Simulation summary

r2SCAN predicts that the 36 Zn atoms in amorphous In-Zn-O with In:Zn = 1:1 (defect-free, quenched sample 6) (remark: not checked against measurements; a learned potential made the glass) has a mean initial-state Zn 1s binding-energy shift (of the 30 bonded to 4 O, relative to the mean of all) of 0.05 eV and a mean initial-state Zn 1s binding-energy shift (of the 5 bonded to 5 O, relative to the mean of all) of -0.22 eV.